DFT results

formula, system, theory, remark, ground-state q_Bader(Ge) [e], "Ge Bader charge (core-hole state, incl. hole charge) [e]"
"Ge(100)-(2×1), with one OH and one H on each dimer, and every OH on the same side of the row", "surface Ge atom (bonded to 3 Ge, and to Cl of the adsorbate; 1.7 Å below the adsorbate-free surface's top heavy atom) beside reacted ZrCl4 (split into Cl3HOZr (with OH from the slab, on O) and Cl (on Ge)), coverage 0.78 per nm²", r²SCAN on r²SCAN+rVV10 geometries, other products may be lower, 0.43, 0.17